- Ti-for-Mo substitution at the coincidence interface of Si-terminated 3C-SiC(111) on tetragonal MoSi2(110), Γ = 1/0.71 atoms/nm², 4:9 interface supercell, twisted by 0.1°, SiC lattice strained -2% and -2.3%: GGA-PBEsol (remark: the same calculation in r2SCAN missed its lab check; an idealized interface, with no sites tried inside the SiC) Rice-Wang change in the work of separation per solute atom (negative if embrittling) (solute on the MoSi2 fracture surface) 0.04 eV